Calculated properties

Q: What does rev-vdW-DF2 give for titanium trialuminide(1 0 1) surface (space group I4/mmm, No. 139) (outer planes as cut: Al/Ti/Al/Al at depths of 0.0/0.9/1.8/2.6 Å, axes: 3.8 × 3.8 × 8.6 Å) (remark: not checked against measurements)?
A: The work function is 4.51 eV.